We ran RPBE on r2SCAN geometries on Ru-site Li at the energy barrier top for 1/3[1-100] shear on (0001) in elemental ruthenium (Ru) (space group P6_3/mmc) (remark: not checked against measurements; the reference site may not be converged) and found that its segregation energy (on the site nearest the fault plane, negative if bound) is -0.536 eV. When Os substituting for Cu at the (111) coherent twin boundary in copper (Cu) (space group Fm-3m) is calculated with r²SCAN (remark: not checked against measurements), the segregation energy (on the site nearest the fault plane, negative if bound) is 0.034 eV and the segregation energy (on the lowest site near the fault, negative if bound) is -0.016 eV. When Pd substituting for W at the (112) coherent twin boundary in wolfram (W) (space group Im-3m) is calculated with r²SCAN (remark: not checked against measurements), the segregation energy (on the site nearest the fault plane, negative if bound) is -0.481 eV and the segregation energy (on the lowest site near the fault, negative if bound) is -0.755 eV. When silicon substituting for carbon at a (0001) quadruple Shockley-type stacking fault, (4,4) in Zhdanov notation, in carborundum (SiC) (space group P6_3mc) (4H, Zhdanov sequence towards the Si face, q = 0) is calculated with PBEsol on rescaled r2SCAN geometries (VASP) (remark: not checked against measurements), the segregation energy (on the site nearest the fault plane, negative if bound, from the bulk's cubic site) is 0.030 eV and the segregation energy (on the lowest site near the fault, negative if bound, from the bulk's cubic site) is 0.008 eV. When Au-site Ca at the energy barrier top for 1/6[11-2] shear on (111) in gold (Au) (space group Fm-3m) is calculated with PBEsol on r2SCAN geometries (remark: not checked against measurements), the segregation energy (on the site nearest the fault plane, negative if bound) is -0.068 eV. We ran PBEsol on r2SCAN geometries on Si on Ga's site at the I2 stacking fault on (0001) in GaN (space group P63mc) (charge +1) (remark: not checked against measurements) and found that its segregation energy (on the site nearest the fault plane, negative if bound, from the side of the polar fault on which the guest's energy is lower) is 0.090 eV and its segregation energy (on the lowest site near the fault, negative if bound, from the side of the polar fault on which the guest's energy is lower) is 0.006 eV. We ran HSE06 on r2SCAN geometries (VASP) on Pt interstitial at the (111) coherent twin boundary in germanium (Ge) (space group Fd-3m) (net charge 0 e) (remark: not checked against measurements) and found that its segregation energy (on the lowest site in the fault, negative if bound) is -0.143 eV. When interstitial H at the I1 stacking fault on (0001) in ZnO (space group P63mc) (charge +1) is calculated with PBEsol on r2SCAN geometries (remark: not checked against measurements), the segregation energy (on the lowest site in the fault, negative if bound, from the side of the polar fault on which the guest's energy is lower) is -0.011 eV. When Sb_Al at the ISF on the (111) plane in aluminium (Al) (space group Fm-3m) is calculated with RPBE on rescaled r2SCAN geometries (VASP) (remark: not checked against measurements), the segregation energy (on the site nearest the fault plane, negative if bound) is -0.122 eV. When S in place of one Si atom 3.0 Å below the Co/Si-terminated CoSi(100) surface is calculated with BEEF-vdW on rescaled rev-vdW-DF2 geometries (remark: the same calculation in rev-vdW-DF2 missed its lab check on pure metals), the segregation energy (from the like site 4.4 Å deep, negative if this site is favored) is -0.19 eV. When Ni-terminated δ-Ni2Si(100) with Mo substituted for one Si atom 0.6 Å below the surface (lattice parameters b < a < c) is calculated with RPBE on rescaled rev-vdW-DF2 geometries (remark: the same calculation in rev-vdW-DF2 missed its lab check on pure metals; reference state: metastable, as a structure with a displaced host atom lies lower), the segregation energy (from the like site 3.5 Å deep, negative if this site is favored) is -0.16 eV. When B_Ga at the ISF on the (111) plane in gallium(III) antimonide (GaSb) (space group F-43m) (net charge 0 e) is calculated with PBEsol on r2SCAN geometries (remark: not checked against measurements), the segregation energy (on the site nearest the fault plane, negative if bound) is 0.021 eV and the segregation energy (on the lowest site near the fault, negative if bound) is -0.010 eV.